Calculated properties

compound, space group, case, functional, result
SrGaH5, F-43m, on the lattice of BaGaH5, MS2, calculated band gap 3.36 eV
Sn2PbSi, I-42d, "+2% uniaxial strain along [110], other dimensions held", MACE-MPA-0 (machine-learned potential), lowest optical phonon at the zone centre (negative if imaginary) 26.53 cm⁻¹
calcium tin fluoride (Ca3SnF2), "Cmcm, no. 63", -, PET-MAD-S 1.6 (machine-learned potential), energy of formation -2.49 eV per atom
sodium thallium bismuth bromide (Na2TlBiBr6), "R3, no. 146", -, DFT-PBEsol, bulk modulus 16 GPa